DFT results

Formula & Space group & expt. & Method & Calculated SOC-corrected minimum direct gap [eV] \\
\hline
C$_{15}$H$_{16}$IN$_{3}$O$_{5}$ & P-1 & - & r2SCAN+rVV10 & 3.28 \\
TaOBr$_{2}$Cl & C2/m & - & r2SCAN+rVV10 & 2.58 \\
half-Heusler NiYSb & - & - & r²SCAN & 1.16 \\
SnTl$_{4}$S$_{4}$ & P2$_{1}$/c & band gap 1.31 eV & r2SCAN+rVV10 & 1.74 \\